Simulation summary

compound, case, functional, remark, result
cyclo[C(C(CH)(CH2))CCHC(CH2)CHCH]* on Ru(10-15), -, RPBE//rev-vdW-DF2, the same calculation in rev-vdW-DF2 missed its lab check, "formation energy (reference species: CH4(g), H2(g)) 11.30 eV"
interstitial O in amorphous InGaZnO4 of low density (4.75 g/cm³), "at a site where it rests at charge 0 as a peroxide ion, with O bonded to Ga at 1.86 Å, and O bonded to Zn at 1.97 Å, In at 2.14 Å, Fermi level at the conduction band minimum, against ½O2", DD-PBE0, "a learned potential made the glass; not checked against measurements, and a related check on crystals missed; one site in one model", formation energy in charge state 0 0.90 eV; formation energy in charge state -2 -2.19 eV
SiH3SiH2 adsorbed on Mo(110) with an O precoverage of 10.7 nm⁻², 1.12 nm² cell, rev-vdW-DF2, "this method missed its lab check on clean surfaces; the layer rearranges into a higher form than its reference, and a lower one may exist; an adsorbed state may be short-lived; the layer has a lower arrangement that the search missed", "formation energy (reference species: SiH4(g), H2(g)) -1.58 eV; adsorption energy penalty vs. the clean surface (positive = weaker binding) 0.67 eV"
BBB(ads) on Rh(211), -, r2SCAN+rVV10//rev-vdW-DF2, "the same calculation in rev-vdW-DF2 missed its lab check; the surface itself rearranges; some starts fell apart, so it may be short-lived; the slab's lower magnetic state isn't used", "formation energy (reference species: BH3(g), H2(g)) -5.25 eV"